Computed values

According to r2SCAN-D4/SMD//B3LYP-D4, the aqueous cleavage of the Si-O bond of SiF-O at a corner of the cage Si4O6, whose other corners bear H (a cluster model of SiO2) by acid hydrolysis with H3O⁺ (3 further explicit waters, etchant at 1 mol/L, associative path) (remark: this method missed its lab check; the change with temperature is unreliable; probably too high, as the hydronium must stay beside the bond) has a log10 of the Eyring rate per bond in s⁻¹ (80 °C, 1 mol/L of etchant) of 2.4 and a log10 of the Eyring rate per bond in s⁻¹ (160 °C, 1 mol/L of etchant) of 2.4.
According to rev-vdW-DF2//r2SCAN+rVV10, the reaction Zn* + Htfac(g) → Zn(tfac)* + H* (on O) (tfac = trifluoroacetylacetonate) at a top Zn atom (originally bonded to 3 O) on clean w-ZnO(10-10) (1.34 nm² surface cell) (remark: not checked against measurements) has a reaction energy of the ligand's uptake of -2.06 eV.
At the ωB97M-V//ωB97X-D3(BJ) level, the SiHF + Cl⁺ + 2e⁻ channel in the electron ionization of gas-phase SiHFCl (remark: not checked against measurements) shows a thermochemical threshold energy at 0 K of 16.25 eV.
At the r2SCAN+rVV10 level, H2O2 adsorbed on Si-CH3-terminated a-SiO2 (4.1 Si-CH3 nm⁻²) (coverage 0.69 × 10¹⁴ cm⁻², molecular state) (remark: one small patch, and a learned potential made the glass; at best metastable, as a reacted form is lower in r2SCAN+rVV10) shows a deformation energy of the surface of 0.06 eV, a deformation energy of the adsorbate of 0.03 eV, an interaction energy of the deformed adsorbate and surface of -0.66 eV, a nonlocal dispersion term of the adsorption energy of -0.21 eV, a zero-point energy change on adsorption of 0.07 eV and a highest harmonic wavenumber of the adsorbate of 3650 cm-1.